[r2SCAN meta-GGA] tetragonal ZrFe4P2 (zirconium iron phosphide) in P4_2/mnm, (211) surface plane: work function = 4.31 eV
[r2SCAN meta-GGA] tetragonal Mn-Fe-Co compound MnFeCo2 (111) surface in P4/mmm: work function = 4.72 eV
[r²SCAN+rVV10] tetragonal Na5Ir8B8 (sodium iridium boride) in I4/mmm, (001) surface plane: work function = 2.51 eV
[DFT (PBEsol)] monoclinic Zr18O4N17 (001) surface in C2/m: work function = 4.86 eV
[r2SCAN meta-GGA] tetragonal LiCr4N5 (lithium chromium nitride) in I4/m, (001) surface plane: work function = 4.17 eV
[r2SCAN meta-GGA] La3CBi in Cmmm, (041) surface: work function = 2.87 eV
[r²SCAN+rVV10] NaPtGa2 in Pnma, (011) surface: work function = 3.25 eV
[r2SCAN meta-GGA] triclinic Li3Cu4O8 (lithium copper oxide) in P-1, (100) surface plane: work function = 6.16 eV